PBEsol gives the solute Ag on the (111) surface of Co in Fm-3m (unreconstructed, with the B step (close-packed, with a triangular microfacet), on the vicinal (332) surface with terraces 11.3 Å wide, one Ag per 7.3 Å of step, with Ag attached to the step as an adatom) a local magnetic moment on Ag of 0.0 Bohr magnetons.